DFT results

| compound | space group | case | theory | remark | result |
|---|---|---|---|---|---|
| HfZrPtSe6 | P3m1 | +3.38% shear strain between [11-20] and [1-100] | rVV10 | without LO-TO splitting | highest zone-center phonon frequency 246 cm-1 |
| orthorhombic SrCd2O3 | Immm | - | PBEsol | - | lowest optical phonon at the zone centre (negative if imaginary) -134.0 cm⁻¹ |
| orthorhombic La3Al2 | Immm | - | PET-OMat-S (machine-learned potential) | - | shear modulus (Hill average) 19.71 GPa; Young's modulus (Hill average) 50.70 GPa; Poisson's ratio (Hill average) 0.286; longitudinal speed of sound in a polycrystal 3.516 km/s; transverse speed of sound in a polycrystal 1.924 km/s; elastic Debye temperature 207.0 K |
| tetragonal Ba2Sc2O5 | P4/mmm | at 3 GPa | PBEsol | - | lowest optical phonon at the zone centre (negative if imaginary) 81.59 cm⁻¹ |
| hexagonal BaCdOPo | P63mc | +0.75% biaxial strain in the (10-10) plane | PBEsol | - | energy relative to the unstrained cell 0.570 meV/atom; mean in-plane stress, positive in tension 0.421 GPa |
| In2GaAlP3Sb | Cm | - | LC-ωPBE | without LO-TO splitting | highest zone-center phonon frequency 415 cm-1 |
| orthorhombic SrHfO3 | Cmcm | +1% biaxial strain in the (001) plane | PBEsol | - | lowest optical phonon at the zone centre (negative if imaginary) -77.54 cm⁻¹; mean electronic relative permittivity 4.476; long-wavelength refractive index (mean over directions) 2.115 |
| tetragonal ordered Mg0.25Cd0.25Zn0.5 | I-4m2 | - | LDA | - | volume 16.5 Å³/atom |
| triclinic HgGaAlTe2SSe | P1 | - | PBEsol | - | formation energy -0.46 eV/atom |
| orthorhombic Ta4Cu | Fmmm | - | PET-OMAD-S (machine-learned potential) | - | formation energy 0.06 eV/atom |
| trigonal Pb2CdI6 | P-31m | -2.25% biaxial strain in the (0001) plane | r2SCAN+D3(BJ) | - | calculated smallest direct gap 2.873 eV |
| rhombohedral Sr6Ca2N4Se | R3m | - | PBEsol | - | formation energy -0.82 eV/atom |